DFT results

cubic NaCl(110)/orthorhombic Sr₃As₄(010) junction, lattice match 2; r²SCAN+rVV10 with HSE06 band edges; valence band offset of NaCl with respect to Sr₃As₄: -4.13 eV; conduction band offset of NaCl with respect to Sr₃As₄: 1.42 eV
monoclinic V₂O₅(001)/cubic HfO₂(111) junction; r²SCAN+rVV10 with HSE06 band edges; valence band offset of V₂O₅ with respect to HfO₂: -1.80 eV; conduction band offset of V₂O₅ with respect to HfO₂: -4.40 eV
α-SrTa₂O₆(101)/β-Ba₂TiO₄(001) junction; r²SCAN+rVV10 with HSE06 band edges; valence band offset of SrTa₂O₆ with respect to Ba₂TiO₄: 0.0787 eV; conduction band offset of SrTa₂O₆ with respect to Ba₂TiO₄: -0.883 eV
Pmn21 Ag3PS4(110) on R-3 Y6WO12(01-12); r²SCAN+rVV10 with HSE06 band edges; valence band offset of Ag₃PS₄ with respect to Y₆WO₁₂: 1.23 eV; conduction band offset of Ag₃PS₄ with respect to Y₆WO₁₂: -0.887 eV